Simulation summary

HISS run on near-interfacial interstitial C in a stack of nitrided SiO2 on the polar faces of 4H-SiC, 0.6 Å into the amorphous SiO2 from interface 2, the C face, (000-1), of 4H-SiC against nitrided SiO2, bonded to 1 C + 3 Si at charge +2, bonded to 1 C + 2 Si at charge -4 (remark: one site in one model; includes a wider rearrangement of the stack; its rebonding leaves an atom further out short of a bond; the defect moves or rebonds away from this site; the same calculation in HSE06 missed its lab check) finished: effective U for charge state -1 = 0.66 eV
DFT (r2SCAN) run on interstitial O in the near-interface region of the SiO2/GaN(1-100) system, 5.4 Å into the GaN from interface 1, bonded to 4 Ga at charge +2, bonded to 1 Ga + 1 N at charge 0 (remark: one site in one model; includes a wider rearrangement of the stack; the defect moves or rebonds away from this site; the same calculation in HSE06 missed its lab check) finished: effective U for charge state +1 = 0.19 eV